Computed values

When tin at the Σ13 (431)[$\bar{1}$11] symmetric tilt boundary of body-centered cubic Mo (replacing molybdenum 1.7 Å from the grain-boundary plane, one solute atom for every 1.01 nm²) is calculated with DFT-r2SCAN (remark: this method missed its lab check), the E$_{seg}$ vs. substitutional solute in bulk Mo (E$_{seg}$ < 0: segregation favored) is -0.20 eV.

When copper at the coincidence-lattice interface between the (001) faces of Mo and TiN (most open Mo site substituted (one solute per 0.79 nm²), 8:9 commensurate cells, misorientation 45°, TiN strains -0.7% and -0.7%) is calculated with DFT-r2SCAN (remark: not checked against measurements; an idealized interface, with no sites tried inside the TiN), the E$_{seg}$ vs. substitutional solute in bulk Mo (E$_{seg}$ < 0: segregation favored) is 0.13 eV.